Relaxed structures from a DFT study of Au at the Σ19 (116)[1-10] symmetric tilt grain boundary in bcc Mo

They can include metastable forms and reference structures, such as a clean host or a free molecule. Learned potentials proposed many of the starting structures, and made any amorphous part.

A slab (AuMo108), relaxed in r2SCAN with the first 14 atoms held:
109
Lattice="4.4559 6.867 0 -4.4559 6.867 0 0 0 39.98" pbc="T T F"
Mo -1.113 6.954 18.646
Mo 3.343 6.954 18.646
Mo 1.115 4.88 19.193
Mo 1.115 11.747 19.193
Mo -1.113 2.616 19.312
Mo -1.113 9.483 19.312
Mo 1.115 2.745 20.704
Mo -1.113 4.949 20.741
Mo 1.115 9.612 20.704
Mo -1.113 11.816 20.741
Mo -3.341 7.062 21.288
Mo 1.115 7.062 21.288
Mo -1.113 2.389 22.086
Mo -1.113 9.256 22.086
Mo -1.113 4.176 6.503
Mo -1.113 11.043 6.503
Mo 1.115 1.931 7.001
Mo 1.115 8.798 7.001
Mo -1.113 6.522 7.426
Mo 3.343 6.522 7.426
Mo 1.115 4.432 7.798
Mo 1.115 11.299 7.798
Mo -1.113 2.313 8.277
Mo -1.113 9.18 8.277
Mo -3.341 7 8.817
Mo 1.115 7 8.817
Mo -1.113 4.841 9.399
Mo -1.113 11.708 9.399
Mo 1.115 2.673 9.899
Mo 1.115 9.54 9.899
Mo -1.113 7.36 10.408
Mo 3.343 7.36 10.408
Mo -3.341 5.188 10.886
Mo 1.115 5.188 10.886
Mo -1.113 3.01 11.397
Mo -1.113 9.877 11.397
Mo -3.341 7.709 11.909
Mo 1.115 7.709 11.909
Mo -1.113 5.547 12.441
Mo 3.343 5.548 12.441
Mo 1.115 3.386 12.955
Mo 1.115 10.253 12.955
Mo -1.113 8.075 13.437
Mo 3.343 8.075 13.437
Mo -3.341 5.916 13.976
Mo 1.115 5.917 13.976
Mo -1.113 3.743 14.471
Mo -1.113 10.61 14.471
Mo -3.341 8.431 14.96
Mo 1.115 8.431 14.96
Mo -1.113 6.265 15.512
Mo 3.343 6.265 15.512
Mo 1.115 4.111 16.024
Mo 1.115 10.978 16.024
Mo -1.113 1.9 16.449
Mo -1.113 8.767 16.449
Mo -3.341 6.627 17.088
Mo 1.115 6.627 17.088
Mo -1.113 4.501 17.548
Mo -1.113 11.368 17.548
Mo 1.115 2.259 17.934
Mo 1.115 9.126 17.934
Mo 1.115 4.635 22.432
Mo 1.115 11.503 22.431
Mo -1.113 6.747 22.875
Mo 3.342 6.747 22.875
Mo 1.115 2.018 23.543
Mo 1.115 8.886 23.542
Mo -1.113 4.234 23.961
Mo -1.113 11.101 23.961
Mo -3.341 6.383 24.46
Mo 1.115 6.382 24.46
Mo -1.113 8.541 25.033
Mo 3.342 8.541 25.033
Mo 1.114 3.859 25.515
Mo 1.114 10.727 25.507
Mo -1.115 6.031 26.005
Mo 3.343 6.031 26.005
Mo -3.342 8.188 26.548
Mo 1.114 8.188 26.538
Mo -1.116 3.5 27.03
Mo -1.111 10.367 27.03
Mo -3.342 5.666 27.537
Mo 1.114 5.66 27.537
Mo -1.118 7.822 28.076
Mo 3.346 7.822 28.076
Mo 1.114 3.12 28.598
Mo 1.114 9.992 28.571
Mo -1.112 5.298 29.096
Mo 3.34 5.297 29.096
Mo -3.342 7.469 29.594
Mo 1.114 7.468 29.558
Mo -1.104 2.782 30.087
Mo -1.124 9.649 30.087
Mo 1.114 4.953 30.587
Mo 1.114 11.807 30.571
Mo -1.123 7.114 31.17
Mo 3.351 7.114 31.17
Mo 1.114 2.436 31.709
Mo 1.114 9.29 31.66
Mo -1.09 4.542 32.185
Mo -1.138 11.409 32.185
Mo 1.114 6.7 32.549
Mo -3.342 6.553 32.606
Mo -1.221 2.034 33.009
Mo -1.008 8.901 33.009
Mo 1.114 4.325 33.489
Mo 1.114 11.132 33.483
Au -3.342 8.539 34.516

A slab (AuMo107), relaxed in r2SCAN with the first 14 atoms held:
108
Lattice="4.4559 6.867 0 -4.4559 6.867 0 0 0 39.98" pbc="T T F"
Mo -1.113 6.954 18.646
Mo 3.343 6.954 18.646
Mo 1.115 4.88 19.193
Mo 1.115 11.747 19.193
Mo -1.113 2.616 19.312
Mo -1.113 9.483 19.312
Mo 1.115 2.745 20.704
Mo -1.113 4.949 20.741
Mo 1.115 9.612 20.704
Mo -1.113 11.816 20.741
Mo -3.341 7.062 21.288
Mo 1.115 7.062 21.288
Mo -1.113 2.389 22.086
Mo -1.113 9.256 22.086
Mo -1.113 4.172 6.502
Mo -1.113 11.039 6.502
Mo 1.115 1.926 7
Mo 1.115 8.793 7
Mo -1.113 6.517 7.425
Mo 3.343 6.517 7.425
Mo 1.115 4.427 7.797
Mo 1.115 11.294 7.797
Mo -1.113 2.309 8.277
Mo -1.113 9.176 8.277
Mo -3.341 6.996 8.817
Mo 1.115 6.997 8.817
Mo -1.113 4.837 9.398
Mo -1.113 11.704 9.398
Mo 1.115 2.669 9.898
Mo 1.115 9.536 9.898
Mo -1.113 7.357 10.407
Mo 3.343 7.357 10.407
Mo -3.341 5.185 10.885
Mo 1.115 5.185 10.885
Mo -1.113 3.007 11.397
Mo -1.113 9.874 11.397
Mo -3.341 7.706 11.908
Mo 1.115 7.706 11.909
Mo -1.113 5.545 12.441
Mo 3.343 5.545 12.441
Mo 1.115 3.384 12.954
Mo 1.115 10.251 12.954
Mo -1.113 8.072 13.437
Mo 3.343 8.072 13.437
Mo -3.341 5.914 13.975
Mo 1.115 5.914 13.976
Mo -1.113 3.741 14.47
Mo -1.113 10.608 14.47
Mo -3.341 8.429 14.96
Mo 1.115 8.429 14.96
Mo -1.113 6.263 15.511
Mo 3.343 6.263 15.511
Mo 1.115 4.11 16.024
Mo 1.115 10.977 16.024
Mo -1.113 1.899 16.449
Mo -1.113 8.765 16.449
Mo -3.341 6.626 17.088
Mo 1.115 6.627 17.088
Mo -1.113 4.5 17.548
Mo -1.113 11.367 17.548
Mo 1.115 2.259 17.934
Mo 1.115 9.126 17.934
Mo 1.115 4.637 22.433
Mo 1.115 11.504 22.431
Mo -1.113 6.749 22.875
Mo 3.343 6.749 22.875
Mo 1.115 2.022 23.543
Mo 1.115 8.888 23.546
Mo -1.112 4.237 23.959
Mo -1.113 11.104 23.959
Mo -3.341 6.386 24.467
Mo 1.115 6.388 24.46
Mo -1.113 8.546 25.028
Mo 3.343 8.546 25.028
Mo 1.115 3.863 25.513
Mo 1.115 10.728 25.512
Mo -1.109 6.036 26.001
Mo 3.339 6.036 26.001
Mo -3.341 8.193 26.538
Mo 1.115 8.193 26.558
Mo -1.113 3.512 27.03
Mo -1.113 10.379 27.03
Mo 1.115 5.67 27.542
Mo -3.341 5.672 27.553
Mo -1.106 7.829 28.063
Mo 3.336 7.829 28.063
Mo 1.115 3.129 28.572
Mo 1.115 10.002 28.581
Mo -1.105 5.309 29.1
Mo 3.335 5.308 29.1
Mo -3.34 7.469 29.558
Mo 1.115 7.464 29.609
Mo -1.122 2.793 30.086
Mo -1.104 9.66 30.086
Mo 1.114 4.93 30.597
Mo 1.115 11.835 30.594
Mo -1.139 7.14 31.134
Mo 3.371 7.139 31.132
Mo 1.115 2.375 31.652
Mo 1.114 9.349 31.684
Mo -1.071 4.566 32.194
Mo -1.155 11.433 32.194
Mo -3.341 6.626 32.539
Au 1.119 6.705 32.78
Mo -1.096 2.115 33
Mo -1.132 8.986 33.001
Mo 1.114 3.906 33.507
Mo 1.115 11.129 33.456
